According to PBE, CaAu (Pm-3m) has a formation energy of -0.79 eV per atom.
At the r²SCAN level, LiLaSi2O6 (C2/c) shows a formation energy of -3.13 eV per atom.
At the r²SCAN+U level, NbMoF6 (P4/mmm) shows a formation energy of -2.86 eV per atom.
At the r²SCAN+rVV10 level, WBe2C2 (P63/mmc) shows a formation energy of -0.25 eV per atom.
At the r²SCAN level, BaMnRuAs2 (P4/mmm) shows a formation energy of -0.90 eV per atom.
At the r²SCAN+U level, Cr4Sb3AsO16 (Pmm2) shows a formation energy of -1.94 eV per atom.
At the PBE level, Hf2ZnGa (I4/mmm) shows a formation energy of -0.29 eV per atom.
According to r²SCAN, Ba2MnIF5 (P21/m) has a formation energy of -3.41 eV per atom.